Computed values

Q: What does MS0 give for VWAl (space group P3m1)?
A: The density of states within about 0.2 eV of the Fermi level is 0.385 states/eV per atom and the mean Fermi velocity is 4.244 10⁵ m/s.

Task: estimate the HSE06 result for the (001) surface of TaAsTe (space group Immm) (6.4 Å film) (remark: doubtful).
Answer: density of states within about 0.2 eV of the Fermi level 0.474 states/eV per atom

Task: estimate the r2SCAN result for the (001) surface of TiPd4Ni3Ge4 (space group P-42m) (6.4 Å film).
Answer: density of states within about 0.2 eV of the Fermi level 0.692 states/eV per atom, spin polarisation near the Fermi level 6.70 % and largest spin moment on one atom 0.241 μB

Task: estimate the r2SCAN result for the (10-10) facet of Ir-Co-Pt compound IrCo<sub>2</sub>Pt (space group R-3m) (thickness t = 7.6 Å).
Answer: density of states within about 0.2 eV of the Fermi level 0.918 states/eV per atom, spin polarisation near the Fermi level -50.35 % and largest spin moment on one atom 2.223 μB

Task: estimate the r2SCAN result for the (101) facet of Ta-Ru-Al compound Ta<sub>2</sub>Ru<sub>3</sub>Al (space group P4/mmm) (thickness t = 5.9 Å).
Answer: density of states within about 0.2 eV of the Fermi level 0.717 states/eV per atom

Q: What does PBEsol give for the (0001) facet of W-Mo-Ru compound WMoRu<sub>6</sub> (space group P-3m1) (thickness t = 8.6 Å)?
A: The density of states within about 0.2 eV of the Fermi level is 1.006 states/eV per atom.

Task: estimate the r2SCAN result for a (010) surface slab of calcium silver germanide (CaAgGe<sub>2</sub>) (thickness ≈ 8 Å, indices referred to the ordered cell).
Answer: density of states within about 0.2 eV of the Fermi level 0.424 states/eV per atom

Q: What does r2SCAN give for the (001) surface of Nb3N (space group Pnma) (8.1 Å film)?
A: The density of states within about 0.2 eV of the Fermi level is 0.718 states/eV per atom.

Q: What does LDA (VWN) give for PuBr3 (space group Cmcm) (remark: doubtful)?
A: The density of states within about 0.2 eV of the Fermi level is 2.833 states/eV per atom and the spin polarisation near the Fermi level is 100 %.

Task: estimate the PBEsol result for the (100) facet of palladium nickel phosphide (PdNiP) (space group P4/nmm) (thickness t = 7.1 Å).
Answer: density of states within about 0.2 eV of the Fermi level 0.518 states/eV per atom

Q: What does HSE06 give for a two-dimensional (2D) nanosheet of WSnS<sub>2</sub>Te<sub>2</sub> (space group Cm) (N = 2 layers)?
A: The density of states within about 0.2 eV of the Fermi level is 0.276 states/eV per atom.

Task: estimate the r2SCAN result for the (11-20) facet of strontium calcium zinc silicide (SrCa<sub>2</sub>Zn<sub>2</sub>Si<sub>2</sub>) (space group R-3m) (thickness t = 6.3 Å).
Answer: density of states within about 0.2 eV of the Fermi level 0.506 states/eV per atom